Mn₂Ca₂As₂N (space group I4/mmm) by DFT (r2SCAN) => states at the Fermi level per eV per atom of its element (Ca 3d) 0.098, states at the Fermi level per eV per atom of its element (Mn 3d) 0.25, states at the Fermi level per eV per atom of its element (As 4s) 0.003, states at the Fermi level per eV per atom of its element (As 4p) 0.31, states at the Fermi level per eV per atom of its element (N 2p) 0.13